Calculated properties

Q: What does r²SCAN-D4//ωB97X-D3(BJ) give for the gas-phase dissociation HfCl2(OH)2 → HfCl2(OH) + OH (remark: not checked against measurements)?
A: The bond dissociation energy at 0 K is 5.62 eV.

Task: estimate the r²SCAN-D4//ωB97X-D3(BJ) result for the gas-phase dissociation GeHF2 → GeHF + F (remark: not checked against measurements).
Answer: bond dissociation energy at 0 K 4.05 eV

Task: estimate the B2GP-PLYP-D3(BJ)//ωB97X-D3(BJ) result for the loss of CHF₂ from CF₃CF₂CHF₂ to give C₂F₅ in the gas phase (parent molecule: 1,1,1,2,2,3,3-heptafluoropropane) (remark: not checked against measurements).
Answer: bond dissociation energy at 0 K 3.77 eV

Task: estimate the PBE0-D3(BJ)//ωB97X-D3(BJ) result for the dissociation of HfCl₃(NCO) into HfCl₂(NCO) and Cl in the gas phase (remark: not checked against measurements).
Answer: bond dissociation energy at 0 K 5.23 eV